formula  space group  theory  bulk modulus K [GPa]
SnNb$_3$Hf$_3$Sb  R3, No. 146  PET-OMat-S (machine-learned potential)  127
Ni$_3$IrGe$_2$Si$_2$  Pm, No. 6  MACE-MPA-0 (machine-learned potential)  161
Al2AsSb  P-4m2  PET-OMat-S (machine-learned potential)  57
ScGaO$_3$  R-3c, No. 167  DFT-r2SCAN  160